First-principles data

pseudomorphic W on bare MgO(100), 3 monolayers / r2SCAN+rVV10 / work function, φ: 4.39 eV / nearest-neighbor distance from the first layer to substrate O: 2.25 Å / QTAIM (Bader) charge per atom of the first layer: -0.11 e / magnitude of the topmost atomic layer's Hirshfeld magnetic moment per atom (spin only): 0.00 Bohr magnetons / surface d-band center vs. EF, top layer: -0.03 eV
an adlayer of atomic Cl on Si-terminated TaSi2(10-12), 1.53 nm² cell / rev-vdW-DF2 / work function at a coverage of 0.7 per nm²: 4.86 eV / mean Bader charge per adsorbate at 0.7 per nm²: -0.70 e / work function at a coverage of 2.6 per nm²: 4.67 eV / mean Bader charge per adsorbate at 2.6 per nm²: -0.70 e / work function at a coverage of 3.9 per nm²: 4.86 eV / mean Bader charge per adsorbate at 3.9 per nm²: -0.70 e
overlayer of CO on the TiSi2(131) slab terminated by both Si and Ti atoms (Strukturbericht C54, bulk axes a < b < c), slab area 1.11 × 10⁻¹⁴ cm² per cell / rev-vdW-DF2 (remark: the surface itself rearranges; a forced packing, past saturation) / work function at a coverage of 14.5 per nm²: 5.96 eV / mean Bader charge per adsorbate at 14.5 per nm²: -0.61 e
bare tungsten(110), inhibitor layer of 1,3-diisopropylimidazol-2-ylidene (bound by IiPr → C9H15N2* + ½ H2), 1.48 nm² supercell, coverage of 0.7 molecules/nm² / r2SCAN+rVV10 / work function φ: 3.70 eV
adlayer of CH on the Si-terminated (111) surface of NiSi2, slab area 1.15 × 10⁻¹⁴ cm² per cell / rev-vdW-DF2 (remark: the surface itself rearranges) / work function at a coverage of 5.2 per nm²: 4.40 eV / mean Bader charge per adsorbate at 5.2 per nm²: -1.57 e / work function at a coverage of 9.5 per nm²: 4.18 eV / mean Bader charge per adsorbate at 9.5 per nm²: -1.59 e / work function at a coverage of 10.4 per nm²: 3.96 eV / mean Bader charge per adsorbate at 10.4 per nm²: -1.57 e
cyclopentadienyl (Cp) adlayer on Al/Sc-terminated Al3Sc(111), slab area 2.03 × 10⁻¹⁴ cm² per cell / rev-vdW-DF2 / work function at a coverage of 0.5 per nm²: 4.24 eV / mean Bader charge per adsorbate at 0.5 per nm²: -0.59 e / work function at a coverage of 1.0 per nm²: 4.09 eV / mean Bader charge per adsorbate at 1.0 per nm²: -0.60 e / work function at a coverage of 1.5 per nm²: 4.01 eV / mean Bader charge per adsorbate at 1.5 per nm²: -0.61 e
an adlayer of TiCp on Si-terminated TiSi(210) (axes b < c < a), 1.95 nm² cell / rev-vdW-DF2 (remark: at best metastable in rev-vdW-DF2) / work function at a coverage of 4.6 per nm²: 3.11 eV / mean Bader charge per adsorbate at 4.6 per nm²: 0.21 e
adlayer of AlF on the Al-terminated (110) surface of Al3Ta, slab area 1.4 × 10⁻¹⁴ cm² per cell / rev-vdW-DF2 (remark: at best metastable in rev-vdW-DF2; lies above a mixture of thinner and denser layers in rev-vdW-DF2) / work function at a coverage of 6.5 per nm²: 4.58 eV
cubic cobalt disilicide (CoSi2) [#225], freestanding 0.92 nm (111) film, 9 atomic layers thick, Si surface and Co subsurface layers on each side, 0.77 Å apart before relaxation / PBEsol on rescaled r2SCAN geometries (remark: this method missed its lab check on elements' work functions) / electron work function: 5.24 eV
cubic molybdenum (Mo) [#229], freestanding 0.22 nm (110) film, 1 monolayer / RPBE on rescaled r2SCAN geometries (remark: this method missed its lab check on elements' work functions; the relaxation wasn't fully converged) / electron work function: 4.91 eV
an adlayer of C2H5 on Ni(111), 0.85 nm² cell / rev-vdW-DF2 / work function at a coverage of 1.2 per nm²: 4.70 eV / mean Bader charge per adsorbate at 1.2 per nm²: -0.25 e / work function at a coverage of 2.4 per nm²: 4.25 eV / mean Bader charge per adsorbate at 2.4 per nm²: -0.28 e / work function at a coverage of 3.5 per nm²: 3.91 eV / mean Bader charge per adsorbate at 3.5 per nm²: -0.30 e
epitaxial Cu strained to the in-plane lattice of V(110), 1-monolayer film / r2SCAN+rVV10 (remark: the slab's magnetism may be an artefact) / work function, φ: 4.21 eV / nearest-neighbor distance from the first layer to substrate V: 2.50 Å / QTAIM (Bader) charge per atom of the first layer: -0.33 e / magnitude of the topmost atomic layer's Hirshfeld magnetic moment per atom (spin only): 0.01 Bohr magnetons / surface d-band center vs. EF, top layer: -2.91 eV
one Hf atom on free-standing monolayer 1H-TaS2 with one Ta vacancy, where it lands, in a periodic sheet of 47 atoms / rev-vdW-DF2 / adatom-side work function: 5.06 eV
Al(111) surface carrying 7.3 adsorbed iodine atoms per nm², with no termination before adsorption, periodic surface cell, 0.83 nm² in area / RPBE//r2SCAN+rVV10 (remark: a rebuilt layer, which a real surface needn't reach; r2SCAN+rVV10 missed its lab check on level shifts) / E_vac − EF: 5.21 eV / ΔΦ relative to the unmodified surface: 1.19 eV
single Sn atom on freestanding graphene containing a 21.8° tilt grain boundary composed of 5-7 rings, adsorption minimum, periodically repeated 96-atom sheet / r2SCAN+rVV10 / adatom-side work function: 4.06 eV
O adatom overlayer on N/Ti-terminated TiN(100), slab area 1.07 × 10⁻¹⁴ cm² per cell / rev-vdW-DF2 (remark: the surface itself rearranges; may be far too high, as forms that rebuild the surface were set aside) / work function at a coverage of 11.2 per nm²: 6.49 eV / mean Bader charge per adsorbate at 11.2 per nm²: -0.85 e
epitaxial Rh strained to the in-plane lattice of Au(110), 3 ML / r2SCAN+rVV10 (remark: two layers have merged into one denser, buckled layer) / work function, φ: 5.01 eV / nearest-neighbor distance from the first layer to substrate Au: 2.74 Å / QTAIM (Bader) charge per atom of the first layer: 0.12 e / magnitude of the topmost atomic layer's Hirshfeld magnetic moment per atom (spin only): 1.16 Bohr magnetons / surface d-band center vs. EF, top layer: -1.82 eV
Ir(111), with a quarter layer of O in fcc hollows (2×2), after adsorbing 3.9 Cl per nm², periodic surface cell, 1.02 nm² in area / r2SCAN+rVV10 (remark: this method missed its lab check on level shifts) / E_vac − EF: 6.64 eV / ΔΦ relative to the unmodified surface: 0.88 eV
epitaxial Al strained to the in-plane lattice of Re(0001), 2 ML / r2SCAN+rVV10 / work function, φ: 4.16 eV / nearest-neighbor distance from the first layer to substrate Re: 2.70 Å / QTAIM (Bader) charge per atom of the first layer: 1.08 e / magnitude of the topmost atomic layer's Hirshfeld magnetic moment per atom (spin only): 0.00 Bohr magnetons
an adlayer of TiCp on Al-terminated Al3Ti(110), 1.4 nm² cell / rev-vdW-DF2 / work function at a coverage of 0.7 per nm²: 4.09 eV / mean Bader charge per adsorbate at 0.7 per nm²: 0.56 e / work function at a coverage of 2.1 per nm²: 3.91 eV / mean Bader charge per adsorbate at 2.1 per nm²: 0.42 e / work function at a coverage of 2.9 per nm²: 3.87 eV / mean Bader charge per adsorbate at 2.9 per nm²: 0.38 e
adlayer of NiCp on Ni-terminated δ-Ni2Si(100) (axes b < a < c), slab area 1.57 × 10⁻¹⁴ cm² per cell / rev-vdW-DF2 / work function at a coverage of 5.7 per nm²: 4.30 eV / mean Bader charge per adsorbate at 5.7 per nm²: -0.15 e
IrAl [Pm-3m], free-standing 1.05 nm thick (100) film, 7 atomic layers, both faces Al-terminated / PBEsol on rescaled r2SCAN geometries (remark: this method missed its lab check on elements' work functions) / electron work function: 4.34 eV
an adlayer of EtCp on Al/Ni-terminated NiAl(110), 0.94 nm² cell / rev-vdW-DF2 / work function at a coverage of 4.3 per nm²: 3.61 eV / mean Bader charge per adsorbate at 4.3 per nm²: -0.67 e
NiSi(010) (Pnma, b < a and b < c) with 28.3 H atoms per nm² adsorbed on the clean surface, periodic surface cell, 1.13 nm² in area / rev-vdW-DF2//r2SCAN+rVV10 (remark: a rebuilt layer, which a real surface needn't reach; the starting surface has a lower form) / E_vac − EF: 4.66 eV / ΔΦ relative to the unmodified surface: -0.21 eV
CuAl2 [I4/mcm], free-standing 0.99 nm thick (110) film, 9 atomic layers, both faces Al-terminated and cut 1.35 Å above the next Al layer / PBEsol on rescaled r2SCAN geometries (remark: this method missed its lab check on elements' work functions) / electron work function: 4.44 eV
isolated Ga atom on substrate-free 1H-TaS2 single layer with a through-thickness S divacancy, one S atom missing from each face at the same lateral site, adsorption minimum, periodically repeated 46-atom sheet / rev-vdW-DF2 / adatom-side work function: 5.69 eV
cubic platinum (Pt) [#225], unsupported nanowire of diameter 0.86 nm with its axis along [100], made, periodic cell containing 15 atoms / RPBE on rescaled PBEsol geometries (remark: this method missed its lab check on elements' work functions) / electron work function: 5.16 eV
epitaxial Re strained to the in-plane lattice of Os(0001), 2 ML / r2SCAN+rVV10 / work function, φ: 5.19 eV / nearest-neighbor distance from the first layer to substrate Os: 2.73 Å / QTAIM (Bader) charge per atom of the first layer: 0.20 e / magnitude of the topmost atomic layer's Hirshfeld magnetic moment per atom (spin only): 0.00 Bohr magnetons / surface d-band center vs. EF, top layer: -0.51 eV
epitaxial Ru strained to the in-plane lattice of Pd(110), 3 ML / r2SCAN+rVV10 (remark: the program warned about an electronic state; the slab's magnetism may be an artefact) / work function, φ: 4.45 eV / nearest-neighbor distance from the first layer to substrate Pd: 2.73 Å / QTAIM (Bader) charge per atom of the first layer: 0.17 e / magnitude of the topmost atomic layer's Hirshfeld magnetic moment per atom (spin only): 0.59 Bohr magnetons / surface d-band center vs. EF, top layer: -1.51 eV
epitaxial Al strained to the in-plane lattice of Mo(110), 3 ML / r2SCAN+rVV10 / work function, φ: 4.07 eV / nearest-neighbor distance from the first layer to substrate Mo: 2.65 Å / QTAIM (Bader) charge per atom of the first layer: 0.46 e / magnitude of the topmost atomic layer's Hirshfeld magnetic moment per atom (spin only): 0.00 Bohr magnetons
adsorbate-free Ag(100), periodic surface cell, 1.33 nm² in area / rev-vdW-DF2//r2SCAN+rVV10 / E_vac − EF: 4.53 eV
an adlayer of AlF on Rh(111), 1.01 nm² cell / rev-vdW-DF2 / work function at a coverage of 1.0 per nm²: 5.87 eV / mean Bader charge per adsorbate at 1.0 per nm²: 1.13 e / work function at a coverage of 7.9 per nm²: 4.46 eV / mean Bader charge per adsorbate at 7.9 per nm²: 1.14 e / work function at a coverage of 8.9 per nm²: 4.86 eV / mean Bader charge per adsorbate at 8.9 per nm²: 1.16 e